Computed values

DFT-r2SCAN predicts that elpasolite K₂NaScF₆ has an electronic contribution to the dielectric constant of 2.03, a lowest optical phonon frequency of -66 1/cm and a maximum zone-center phonon frequency with LO-TO splitting of 585 1/cm. DFT-r2SCAN gives ordered K₀.₇₅Li₀.₂₅CaBO₃ (space group R3, no. 146) an electronic contribution to the dielectric constant of 2.50, a lowest optical phonon frequency of 73 1/cm, a maximum zone-center phonon frequency with LO-TO splitting of 1379 1/cm and a Pekar factor 1/ε∞ − 1/ε_0 of 0.254. DFT-r2SCAN gives Na₄Si₅O₁₂ (space group Ima2, no. 46) an electronic contribution to the dielectric constant of 2.26. DFT-r2SCAN gives Tl₂Ag₂ThTe₄ (space group C2/m, no. 12) an electronic contribution to the dielectric constant of 10.86. DFT-r2SCAN predicts that Sc₂UO₅F₂ (space group Cmmm, no. 65) has an electronic contribution to the dielectric constant of 4.00, a lowest optical phonon frequency of 100 1/cm, a maximum zone-center phonon frequency with LO-TO splitting of 792 1/cm, a largest principal refractive index of 2.06 and a maximum principal-axis Born charge Z* for Sc of 4.63 e. DFT-r2SCAN predicts that ordered BaZr₀.₅Ti₀.₅S₃ (space group I4/m, no. 87) has an electronic contribution to the dielectric constant of 11.47. DFT-r2SCAN gives Sr₃Ru(CN)₄ (space group P-1, no. 2) an electronic contribution to the dielectric constant of 5.46. DFT-r2SCAN predicts that NaBi(IO₃)₄ (space group P2₁2₁2, no. 18) has an electronic contribution to the dielectric constant of 4.55. DFT-r2SCAN predicts that ordered Cd₀.₅Zn₀.₅S₂C₂N₂ (space group P-1, no. 2) has an electronic contribution to the dielectric constant of 3.46, a lowest zone-center optical phonon frequency of -47 1/cm and a maximum zone-center phonon frequency with LO-TO splitting of 2217 1/cm. DFT-r2SCAN gives Be₃AlN₃ (space group R3m, no. 160) an electronic contribution to the dielectric constant of 4.35, a lowest optical phonon frequency of 223 1/cm, a maximum zone-center phonon frequency with LO-TO splitting of 1084 1/cm and a negative-permittivity bandwidth in the 770–1250 cm⁻¹ range of 208 1/cm. DFT-r2SCAN predicts that Ba₂GeSb₄S₁₀ (space group P4₂/mbc, no. 135) has an electronic contribution to the dielectric constant of 6.95. DFT-r2SCAN predicts that I-Cu₂WS₄ has an electronic contribution to the dielectric constant of 6.31. DFT-r2SCAN predicts that Cs₄Na₃Ac₇O₁₄ (space group R3m, no. 160) has an electronic contribution to the dielectric constant of 3.63, a lowest zone-center optical phonon frequency of 11 1/cm, a maximum zone-center phonon frequency with LO-TO splitting of 448 1/cm, a mean polar phonon frequency of 132 1/cm and a lattice contribution to the static permittivity of 16.5. DFT-r2SCAN gives NaLaO₂ (space group I4₁/amd, no. 141) an electronic contribution to the dielectric constant of 3.64, a lowest optical phonon frequency of 79 1/cm and a phonon ω_max of 556 1/cm. DFT-r2SCAN gives Te2SeO7 (space group P-1) an electronic contribution to the dielectric constant of 3.60. DFT-r2SCAN gives K₂PbO₃ (space group Cmc2₁, no. 36) an electronic contribution to the dielectric constant of 3.43, a lowest zone-center optical phonon frequency of 77 1/cm, a maximum zone-center phonon frequency with LO-TO splitting of 618 1/cm and a mean polar phonon frequency of 178 1/cm. DFT-r2SCAN gives ScF₃ (space group Pm-3m, no. 221) an electronic contribution to the dielectric constant of 2.12, a lowest optical phonon frequency of 134 1/cm, a maximum zone-center phonon frequency with LO-TO splitting of 672 1/cm, a largest principal refractive index of 1.46 and a maximum principal-axis Born charge Z* for Sc of 3.90 e. DFT-r2SCAN gives Ce3GeO8 (space group I-42m) an electronic contribution to the dielectric constant of 6.42, a lowest zone-center optical phonon frequency of 96 1/cm, a maximum zone-center phonon frequency with LO-TO splitting of 697 1/cm and a mean polar phonon frequency of 191 1/cm. DFT-r2SCAN predicts that Na₂CN₂ (space group C2/m, no. 12) has an electronic contribution to the dielectric constant of 2.66. DFT-r2SCAN predicts that Li₂W₄O₁₃ (space group C2, no. 5) has an electronic contribution to the dielectric constant of 4.37, a lowest zone-center optical phonon frequency of 37 1/cm, a maximum zone-center phonon frequency with LO-TO splitting of 1053 1/cm and a mean polar phonon frequency of 97 1/cm. DFT-r2SCAN predicts that Cs₂CaF₄ (space group I4/mmm, no. 139) has an electronic contribution to the dielectric constant of 2.24, a lowest optical phonon frequency of 54 1/cm and a maximum zone-center phonon frequency with LO-TO splitting of 443 1/cm. DFT-r2SCAN gives CsAgBr₂ (space group Cmcm, no. 63) an electronic contribution to the dielectric constant of 3.48. DFT-r2SCAN predicts that Cu₂GeS₃ (space group Cmc2₁, no. 36) has an electronic contribution to the dielectric constant of 10.22, a lowest zone-center optical phonon frequency of 65 1/cm, a maximum zone-center phonon frequency with LO-TO splitting of 418 1/cm and a Pekar factor 1/ε∞ − 1/ε_0 of 0.0170. DFT-r2SCAN predicts that defect chalcopyrite HgAl₂S₄ has an electronic contribution to the dielectric constant of 5.32. DFT-r2SCAN predicts that Li₅NCl₂ (space group P-6m2, no. 187) has an electronic contribution to the dielectric constant of 3.32, a lowest optical phonon frequency of 31 1/cm and a maximum zone-center phonon frequency with LO-TO splitting of 694 1/cm. DFT-r2SCAN predicts that RbK₂TbCl₆ (space group R3, no. 146) has an electronic contribution to the dielectric constant of 2.38, a lowest zone-center optical phonon frequency of 36 1/cm, a maximum zone-center phonon frequency with LO-TO splitting of 271 1/cm and a mean polar phonon frequency of 61 1/cm. DFT-r2SCAN predicts that CuScOS (space group P4/nmm, no. 129) has an electronic contribution to the dielectric constant of 7.75, a lowest optical phonon frequency of 31 1/cm and a maximum zone-center phonon frequency with LO-TO splitting of 635 1/cm. DFT-r2SCAN predicts that Tl3AsO4 (space group P63) has an electronic contribution to the dielectric constant of 4.76. DFT-r2SCAN gives LiBaBr₃ (space group Ama2, no. 40) an electronic contribution to the dielectric constant of 3.36. DFT-r2SCAN gives MoO₂Cl₂ (space group Cc, no. 9) an electronic contribution to the dielectric constant of 3.98. DFT-r2SCAN predicts that SrAl2O(BO3)2 (space group R32) has an electronic contribution to the dielectric constant of 2.37, a lowest zone-center optical phonon frequency of 27 1/cm and a maximum zone-center phonon frequency with LO-TO splitting of 1407 1/cm. DFT-r2SCAN predicts that TlSr₂AsTe₄ (space group Cm, no. 8) has an electronic contribution to the dielectric constant of 10.73.